ordered Cd0.5Zn0.5PtF6 in P-1, #2, biaxially strained by -1.5% in the (001) plane / DFT (PBE) / longest Cd–neighbour distance in the first coordination sphere 2.263 Å / strain component in the direction normal to (001) 1.676 %
cadmium manganese oxide CdMnO2 in C2/m, #12, +0.8% strain applied along the [100] axis / DFT (PBE) / longest Cd–neighbour distance in the first coordination sphere 2.408 Å / avg. transverse strain ε_T -0.256 %
ordered Cd0.5Hg0.5ClBr in P21/m, #11, -1.6% strain applied along the [010] axis / PBE+D3(BJ) / longest Cd–neighbour distance in the first coordination sphere 2.788 Å / avg. transverse strain ε_T 0.548 %
cadmium zinc chloride Cd2ZnCl6 in C2/m, #12, biaxially strained by +1.6% in the (010) plane / PBE+D3(BJ) / longest Cd–neighbour distance in the first coordination sphere 2.692 Å / strain component in the direction normal to (010) -0.898 %
ordered Mg0.375Cd0.125Zn0.5O in Pm, #6, biaxially strained by +1.2% in the (001) plane / DFT (r2SCAN) / longest Cd–neighbour distance in the first coordination sphere 2.242 Å / strain component in the direction normal to (001) -1.348 %
lead cadmium sulfide Pb3CdS4 in Pmmm, #47, biaxially strained by +1% in the (001) plane / DFT (r2SCAN) / longest Cd–neighbour distance in the first coordination sphere 2.974 Å / strain component in the direction normal to (001) -0.775 %
CdSbSnBr in Pmmn, #59, +0.75% strain applied along the [010] axis / DFT (PBEsol) / longest Cd–neighbour distance in the first coordination sphere 2.994 Å / avg. transverse strain ε_T -0.282 %
Cd-Zr-Ni-In compound CdZrNi2In in Cmmm, #65, +1% strain applied along the [001] axis / DFT (PBEsol) / longest Cd–neighbour distance in the first coordination sphere 2.730 Å
sodium cadmium antimonide NaCdSb in Pnma, #62 / DFT (PBEsol) / longest Cd–neighbour distance in the first coordination sphere 2.960 Å
ordered Cd0.25Hg0.25Zn0.5Te in Cm, #8, +2% strain applied along the [010] axis / DFT (PBE) / longest Cd–neighbour distance in the first coordination sphere 2.855 Å / avg. transverse strain ε_T -0.589 %
ordered Cd0.5Mg0.5S0.75Te0.25 in Pmmm, #47 / DFT (r2SCAN) / longest Cd–neighbour distance in the first coordination sphere 2.897 Å
Cd2ZnSTe2 in Imm2, #44, biaxially strained by -1% in the (001) plane / DFT-LDA / longest Cd–neighbour distance in the first coordination sphere 2.731 Å / strain component in the direction normal to (001) 1.350 %
HgCdSeTe in Pmm2, -4.5% biaxial strain in the (010) plane / DFT (r2SCAN) / longest Cd–neighbour distance in the first coordination sphere 2.778 Å / strain component in the direction normal to (010) 4.597 %
Cd3MgSn2O8 in Pm, -2% biaxial strain in the (100) plane / DFT (PBEsol) / longest Cd–neighbour distance in the first coordination sphere 2.433 Å / strain component in the direction normal to (100) 1.739 %
ordered Mg0.25Cd0.5Zn0.25S in Pm, #6, biaxially strained by +2.4% in the (001) plane / DFT (PBEsol) / longest Cd–neighbour distance in the first coordination sphere 2.548 Å / strain component in the direction normal to (001) -2.494 %
ordered Cd0.75Zn0.25Te0.5Se0.5 in Cmm2, #35, -0.75% strain applied along the [010] axis / DFT-LDA / longest Cd–neighbour distance in the first coordination sphere 2.755 Å / avg. transverse strain ε_T 0.266 %
cadmium tin zinc oxide Cd2SnZnO4 in Pmm2, #25, -1.5% strain applied along the [001] axis / PBE+D3(BJ) / longest Cd–neighbour distance in the first coordination sphere 2.234 Å
ordered Cd0.5Hg0.5S0.5Te0.5 in P2, #3, biaxially strained by +3% in the (100) plane / DFT (PBE) / longest Cd–neighbour distance in the first coordination sphere 2.668 Å / strain component in the direction normal to (100) -2.292 %
ordered Mg0.5Cd0.5S0.75Se0.25 in Cmmm, #65, biaxially strained by -2% in the (010) plane / DFT (PBE) / longest Cd–neighbour distance in the first coordination sphere 2.791 Å / strain component in the direction normal to (010) 1.549 %
ordered Zn0.5Cd0.5S0.5Se0.5 in Pm, #6, +2% strain applied along the [010] axis / DFT (r2SCAN) / longest Cd–neighbour distance in the first coordination sphere 2.639 Å / avg. transverse strain ε_T -0.645 %
Cd2B2O5 in P-1, +0.5% biaxial strain in the (010) plane / DFT (PBE) / longest Cd–neighbour distance in the first coordination sphere 2.571 Å / strain component in the direction normal to (010) -0.551 %
ordered Mg0.25Cd0.75Se in Amm2, #38, -1.5% strain applied along the [100] axis / DFT (PBE) / longest Cd–neighbour distance in the first coordination sphere 2.689 Å / avg. transverse strain ε_T 0.509 %
ordered Mg0.5Cd0.5Se0.25Te0.75 in Amm2, #38, -1% strain applied along the [001] axis / DFT (PBE) / longest Cd–neighbour distance in the first coordination sphere 2.858 Å / avg. transverse strain ε_T 0.394 %
Cd3Ga2SnO8 in Cm, +1.2% biaxial strain in the (001) plane / DFT-LDA / longest Cd–neighbour distance in the first coordination sphere 2.793 Å / strain component in the direction normal to (001) -1.523 %